DFT results

Calculations on LaYCN2O2 [P3m1] (at 15 GPa) with TASK yield a calculated bandgap energy of 5.7 eV.
Calculations on Mg2NiCu [Fm-3m] with r²SCAN yield a calculated bandgap energy of 0.0 eV.
As measured, ZnS (phase not stated) has an electronic permittivity of 5.07 (square of refractive index, labelled sodium D line). As measured, ZnS (wurtzite, P63mc) has a size of the birefringence of 0.004 (single crystal, at 1400 nm). As measured, ZnS (zincblende, F-43m) has a refractive index of 2.3. With GGA-PBEsol, we obtain for 10H-ZnS [P63mc] a lowest zone-center optical phonon frequency (negative if imaginary) of 27.29 cm^-1, a relative permittivity εr (electronic contribution, averaged over directions) of 6.083, an orientationally averaged refractive index in the long-wavelength limit of 2.466 and an optical anisotropy Δn (ne − no) of 0.004.
With r2SCAN+D4, we obtain for BeZn2CdSe4 [P-42m] a volume per atom of 22 Å3/atom.
With r²SCAN, we obtain for La2BiSb [P4/mmm] a volume per atom of 36 Å3/atom.
Calculations on NaBaP [P4/nmm] with r²SCAN yield an effective mass of electrons of 0.36 m₀.
Calculations on Au2Mg3 [R-3m] with r²SCAN yield an electronic density of states near the Fermi level (within about 0.2 eV) of 0.351 states/eV per atom.
Calculations on Sc3RhNi2 [P4/mmm] with r²SCAN yield an electronic density of states near the Fermi level (within about 0.2 eV) of 0.557 states/eV per atom.